DFT results

HSE06 predicts that interstitial H near the interface of SiO2 on Si(001) under 1.5% biaxial compression (8.3 Å on the Si side of interface 1, coordinated by 2 Si at charge +1 and by 1 Si at charge -1) (remark: one site in one model; a metastable level; this method missed its lab check) has a vertical CTL (0 → +1) referenced to the Si VBM of 0.71 eV, a relaxation energy after the vertical transition from charge 0 to +1 of 0.07 eV and a mass-weighted displacement ΔQ between charge states +1 and 0 of 1.3 amu^½ Å.
HSE06 predicts that a near-interface Si dangling bond with three Si neighbours in La:HfO2/SiO2/Si(001) (at a depth of 0.7 Å in Si, measured from interface 4 between its lower (001) face and SiO2) (remark: one site in one model; this method failed its lab check) has a vertical CTL (+1 → 0) referenced to the Si VBM of 0.38 eV, a relaxation energy after the vertical transition from charge +1 to 0 of 0.24 eV, a vertical CTL (0 → +1) referenced to the Si VBM of -0.15 eV, a relaxation energy after the vertical transition from charge 0 to +1 of 0.30 eV and a mass-weighted displacement ΔQ between charge states +1 and 0 of 2.5 amu^½ Å.
HSE06 gives near-interface V_O in a Hf0.5Zr0.5O2/SiO2/Si(001) heterostructure (Si-coordinated site (CN = 2) in a-SiO2, d = 2.2 Å from interface 1, upper Si(001) face in contact with SiO2) (remark: one site in one model; one charge is only metastable; not converged with the cell's size; this method missed its lab check; includes rebonding) a vertical CTL (+2 → +1) referenced to the Si VBM of 1.34 eV, a relaxation energy after the vertical transition from charge +2 to +1 of 2.30 eV and a mass-weighted displacement ΔQ between charge states +2 and +1 of 18.8 amu^½ Å.
HSE06 predicts that V_Si near the Si3N4/Si(001) interface (depth 3.8 Å in Si (interface 2), site coordinated by 4 Si) (remark: one site in one model; one charge is only metastable; includes a wider rearrangement of the stack; this method missed its lab check) has a vertical CTL (-1 → -2) referenced to the Si VBM of 1.38 eV, a relaxation energy after the vertical transition from charge -1 to -2 of 0.11 eV, a vertical CTL (-2 → -1) referenced to the Si VBM of 1.11 eV, a relaxation energy after the vertical transition from charge -2 to -1 of 0.16 eV and a mass-weighted displacement ΔQ between charge states -1 and -2 of 1.6 amu^½ Å.
HSE06 gives a Si dangling bond back-bonded to three Si atoms near the Al2O3/Si(001) interface (at a depth of 0.6 Å in Si, measured from interface 2 between its lower (001) face and Al2O3) (remark: one site in one model; this method failed its lab check) a vertical CTL (+1 → 0) referenced to the Si VBM of 0.36 eV, a relaxation energy after the vertical transition from charge +1 to 0 of 0.34 eV and a mass-weighted displacement ΔQ between charge states +1 and 0 of 2.9 amu^½ Å.
HSE06 predicts that interstitial H near the Si4O5N2/Si(001) interface (0.5 Å into Si from interface 2, 1 N bond(s) at q = +1, 1 Si bond(s) at q = -1) (remark: one site in one model; one charge is only metastable; its depth differs with its charge; this method missed its lab check; includes rebonding) has a vertical CTL (0 → +1) referenced to the Si VBM of 0.34 eV, a relaxation energy after the vertical transition from charge 0 to +1 of 1.17 eV and a mass-weighted displacement ΔQ between charge states +1 and 0 of 6.6 amu^½ Å.
HSE06 predicts that a trivalent silicon defect bonded to three Si atoms near the interface of Al2O3/SiO2 on Si(001) (at a depth of 0.7 Å in Si, measured from interface 4 between its lower (001) face and SiO2) (remark: one site in one model; one charge is only metastable; this method failed its lab check) has a vertical CTL (+1 → 0) referenced to the Si VBM of 0.29 eV, a relaxation energy after the vertical transition from charge +1 to 0 of 0.31 eV and a mass-weighted displacement ΔQ between charge states +1 and 0 of 3.0 amu^½ Å.
HSE06 gives a Si dangling bond back-bonded to three Si atoms near the Si2N2O/Si(001) interface (1.0 Å on the silicon side of interface no. 2) (remark: one site in one model; one charge is only metastable; this method failed its lab check) a vertical CTL (+1 → 0) referenced to the Si VBM of 0.22 eV, a relaxation energy after the vertical transition from charge +1 to 0 of 0.25 eV and a mass-weighted displacement ΔQ between charge states +1 and 0 of 2.1 amu^½ Å.
HSE06 predicts that interstitial H near the HfO2/Si(001) interface (0.3 Å into the Si from interface 1, the upper (001) face of Si against HfO2, bonded to 1 O at charge +1, bonded to 2 Hf at charge -1) (remark: one site in one model; one charge is only metastable; a lower state of another sort isn't counted; its depth differs with its charge; this method missed its lab check; includes rebonding) has a vertical CTL (0 → +1) referenced to the Si VBM of 0.19 eV, a relaxation energy after the vertical transition from charge 0 to +1 of 2.90 eV and a mass-weighted displacement ΔQ between charge states +1 and 0 of 8.8 amu^½ Å.